DFT results

| Formula | Symmetry | System | Method | Remark | Substitution energy E$_{sub}$ [eV] |
|---|---|---|---|---|---|
| Mg$_{2}$Ga | P31c | Ge at the Ga position (9-fold site), 1 in 18 | vdW-DF-cx | doubtful: it includes the strain energy of another functional's geometry | -0.20 |
| CaFeIrP$_{2}$ | I-4m2 | Sb at the P position, 1 in 10 | r²SCAN | doubtful: the cells may differ in a second way, such as a distortion that only some of them made, so their differences needn't come from the stated change | 1.65 |
| La$_{6}$SbBi$_{5}$ | C2/m | As at the Bi position (site 1 of 3), 1 in 15 | PBEsol | - | -0.72 |
| Si7C | Pm | Mg substituting for Si (site 2 of 7), 1 in 28 | AM05 | doubtful: it includes the strain energy of another functional's geometry | 0.90 |
| BaAu$_{8}$Cu$_{4}$ | C2/m | In at the Au position (14-fold site), 1 in 16 | MACE-MPA-0 (machine-learned potential) | - | -0.20 |
| V$_{4}$AlSe$_{8}$ | F-43m | Mo at the vanadium position, 1 in 8 | PET-OMat-S (machine-learned potential) | - | 0.36 |
| HgZn2SSe2 | P3m1 | Ga substituting for Hg, 1 in 4 | AM05 | doubtful: it includes the strain energy of another functional's geometry | -0.25 |
| In$_{7}$GaAs$_{7}$Sb | Cm | Cd at the In position (site 1 of 5), 1 in 14 | MACE-MPA-0 (machine-learned potential) | - | 0.05 |